Simulation summary

F-containing amorphous Al2O3 (restructured, HF uptake of 0.9 molecules nm⁻²), removal of one surface atom as AlF3(g), surface unit cell of 1.11 nm² by RPBE//r2SCAN+rVV10 (remark: not checked against measurements; a rebuilt layer, which a real surface needn't reach; an upper bound; one patch of a glass that a learned potential made) -> lowest removal energy found among the sites, with any ligands supplied by the surface 3.15 eV
gaseous Mo(OiPr)5 by ωB97M-V//PBE0-D3(BJ) -> ground-state spin multiplicity 2
the reaction cymene* → cyclo[C(C(CH3)2)CHCHC(CH3)CHCH]* + H* on Ru(10-11), cymene: p-cymene by harmonic transition-state theory on optB88-vdW//rev-vdW-DF2 (remark: the same calculation in rev-vdW-DF2 missed its lab check on barriers) -> log10(kf/s⁻¹) at 200 °C 11.3, log10(kf/s⁻¹) at 300 °C 11.6, log10(kf/s⁻¹) at 400 °C 11.8, log10 of the reverse reaction rate per site in s⁻¹ at unit coverages and 300 °C 6.5, log10 of the reactive sticking coefficient at 300 °C 0.0
Pd adatom on Mo(110) by r2SCAN+rVV10 (remark: this method missed its lab check on barriers) -> adatom migration barrier for hopping in the most favourable direction 0.453 eV
scandium-doped ZrO2 in the polar Pca2_1 phase, Sc on 18.8% of cation sites with compensating V_O on 4.69% of O sites, unstressed, one Zr26Sc6O61 special quasi-random structure, single-domain, long axis labelled 1, positive 3 along the polarization relative to the fluorite parent phase by r2SCAN+rVV10 (remark: a more distorted form of the stress-free polar phase is lower; functionals disagree widely) -> e33 (clamped-ion) 0.49 C/m², internal-strain contribution to the piezoelectric constant e33 -0.76 C/m²
cubic ruthenium monoaluminide (RuAl) in Pm-3m, No. 221, disorder due to antisite defects, long-range order parameter S = 0.91, with 1 fully ordered and 0 fully disordered by r2SCAN on PBEsol geometries (remark: run without spin, though such a defect may be magnetic) -> approx. Ru share of PDOS(EF) 100 %, approx. Al share of PDOS(EF) 0.0 %
amorphous HfO2 with 6.7 OH per nm², MoCl5 adsorbed on a full inhibitor layer of 3-hexyne (bound by hexyne + H* → C6H11*; 2.5 per nm²), 1.19 nm² cell, gas at 10 Pa by transition-state theory on rev-vdW-DF2//r2SCAN+rVV10 (remark: not checked against measurements; one patch of a glass that a learned potential made; the adsorbed precursor is ionized, so this holds only at about one per cell; with estimated vibrations) -> log10(equilibrium coverage) of the molecularly adsorbed species at 400 °C, as a fraction of sites and with reactions neglected -8.4
alpha-cristobalite SiO2 (101) surface, single silanol coverage 4.9 /nm², reaction O-H* + Ta(NMe2)5 → O-Ta(NMe2)4* + HNMe2 (first ligand exchange), surface cell area 1.63 nm² by r2SCAN+rVV10 -> zero-point correction to E_ads before reaction 0.01 eV, ΔE_ZPE of the overall reaction, from separated reactants to separated products -0.01 eV
gaseous Ta(NEt2)2⁺, singlet, rearranged, cation of: bis(diethylamido)tantalum by ωB97X-D3(BJ) (remark: a ground state's spin is unsure) -> distance between the closest pair of tantalum and nitrogen atoms 1.921 Å
elementary step AlH3Cl* + * → AlH2Cl* + H* on Cu(111) by rev-vdW-DF2 -> d(Al–H) at the transition state for the bond being cleaved 1.95 Å, ν_imag of the transition state (magnitude, slab frozen) 181 cm^-1, transition-state net Bader charge of the adsorbate -0.10 e, ΔZPE‡ (forward) -0.06 eV
face-centered cubic elemental rhodium, tantalum on a lattice site (Ta(Rh)) by RPBE (remark: the same calculation in PBEsol missed its lab check) -> triply degenerate eigenvalue of the elastic dipole tensor (> 0 for dilatation of the crystal) 5.4 eV
tetragonal copper dialuminide (CuAl2) in I4/mcm, No. 140, sulfur in an interstitial position (S(i)), ground-state configuration, S adjacent to 4 Al by r²SCAN -> S Bader charge -1.82 e, V_Bader(S) 22.4 Å³
decomposition of chemisorbed or physisorbed SiH3I to surface-bound SiH2I and H on Ni/Si-terminated NiSi(111) by rev-vdW-DF2 (remark: not checked against measurements) -> ΔE_rxn (species adsorbed separately) -1.25 eV
a-InGaZnO4 at a low density of 5.53 g/cm³, O atom (bonded to 1 In, 1 Ga and 1 Zn; 3.67 Å from the defect) at interstitial H (charge -1; as H on metal; nearest metals Zn at 1.7 Å, In at 1.9 Å, Zn at 2.9 Å, In at 2.9 Å and In at 3.4 Å) by r²SCAN (remark: such values missed their lab check; a learned potential made the glass; usually not the lowest form at this charge) -> ¹⁷O QCC (C_Q) 4.00 MHz, quadrupolar asymmetry parameter ηQ 0.50
the gas-phase protolysis NbCl5 + H2O2 → Nb(OOH)Cl4 + HCl by CCSD(T)//ωB97X-D3(BJ) (remark: the same calculation in ωB97M-V missed its lab check on activation energies; its basis overbinds saddles with such heavy atoms, so the barrier is probably too low) -> enthalpy of the singlet transition state relative to the separated reactants at 298 K 17.0 kJ/mol
Al,Ti-codoped polar orthorhombic (Pca2_1) Hf0.5Zr0.5O2 with Al on 12.5% and Ti on 6.25% of the cation sites and compensating vacancies on 3.12% of the O sites, no applied stress, one quasirandom Hf13Zr13Al4Ti2O62 supercell, lowest-energy route found for polarity inversion of 32 f.u., path unconstrained by r2SCAN+rVV10 (remark: a more distorted form of the stress-free polar phase is lower) -> saddle-point volume per cation site 32.90 Å³, calculated bandgap energy (at the transition state) 3.1 eV
layered hexagonal Al0.67Sc0.33N doped with 2.08 cat% B, held flat, cell and ions relaxed to zero stress, single Al31Sc16BN48 SQS cell by HSE06 on r2SCAN+rVV10 geometries (remark: this method missed its lab check) -> calculated bandgap energy (counting any defect levels) 2.7 eV
the gas-phase dissociative electron attachment e⁻ + SnH2Br → SnH2⁻ + Br by CCSD(T)//ωB97X-D3(BJ) (remark: not checked against measurements) -> thermodynamic threshold energy at 0 K 1.07 eV
borosilicate glass (Si30B8O72 model, Si:B = 15:4), one H2 molecule, diffusion bottleneck of a single cell, in an Si7O7 ring, centered 2.06 Å from the closest atom of the guest-free glass, closest contact d(H–O) = 2.16 Å by r2SCAN+rVV10 (remark: not checked against measurements; the glass is a bond-switching model) -> percolation barrier for permeation through the glass, measured from the free gas 0.33 eV, diffusion barrier (highest point on the lowest-barrier path through the glass, relative to the lowest-energy site) 0.46 eV, ΔE_ZPE for the barrier to permeation 0.11 eV
P21/c monoclinic Hf0.5Zr0.5O2 with 12.5% La and 6.25% Ge cation-site substitution and 3.12% compensating O-site vacancies, cell and ions relaxed to zero stress, single Hf13Zr13La4Ge2O62 SQS cell by r2SCAN+rVV10 (remark: not checked against measurements) -> B_VRH 175 GPa, isotropic aggregate shear modulus, (GV + GR)/2 83 GPa
Gd impurity replacing Hf at the 180° DW on (100) in the polar o-phase (Pca2_1) of HfO2, defect at (0, 0, 0) of the nonpolar prototype cell, charge state -1, one per 51 Å² of a wall that preserves the tetragonal pattern and polar-layer registry and moves with each O staying in its cation tetrahedron by PBEsol on r2SCAN+rVV10 geometries (remark: not checked against measurements; depends on the cell's width) -> domain-wall motion barrier without the defect, for the same wall area 0.321 eV
baddeleyite (zirconium(IV) oxide), oxygen–oxygen complex (O(i)–O(i)), net charge +2 e by r²SCAN -> O QTAIM charge (single atom, 2.9 Å from the defect centre, lower-valued of 2 site types there) -1.34 e, O QTAIM charge (single atom, 2.9 Å from the defect centre, higher-valued of 2 site types there) -0.71 e, O QTAIM charge (single atom, 3.0 Å from the defect centre, lower-valued of 2 site types there) -1.35 e, O QTAIM charge (single atom, 3.0 Å from the defect centre, higher-valued of 2 site types there) -1.28 e, QTAIM charge of a single Zr atom 3.6 Å away from the defect centre 2.68 e, QTAIM charge of a single O atom 3.9 Å away from the defect centre -1.35 e
planar layered-hexagonal AlN, constrained flat, epitaxial constraint: wurtzite-phase (0001), biaxial strain +1% by RPA@r2SCAN on r2SCAN+rVV10 geometries (remark: not checked against measurements) -> relative energy with respect to the wurtzite film 359.3 meV per formula unit
regular Ga atom (as a self-trapping site) near the interface of amorphous HfO2 on amorphous InGaZnO4, 6.4 Å into the amorphous InGaZnO4 from interface 1, at a site bonded to 4 O, Fermi level at the VBM of amorphous InGaZnO4 by HSE06 (remark: one site in one model; not checked against measurements) -> relative formation energy at q = 0, referenced to the neutral site as built 0.00 eV